Simulation summary

compound	case	method	remark	F 1s binding energy (referenced to the vacuum level of the adsorbate-free surface, calibrated to one measured line) [eV]
a-Al₂O₃ functionalized with OH at 7.2 groups/nm²	F atom (in a molecule with no bond to the surface; bonded to C; one of 3 alike) of intact adsorbed CF3COOH, coverage 0.90 per nm²	HSE06 ΔSCF on r2SCAN+rVV10 geometries	its lab check passed, but had no case like this; one small patch, and a learned potential made the glass; the surface is metastable, as it has a lower form; at best metastable, as a reacted form is lower	693.63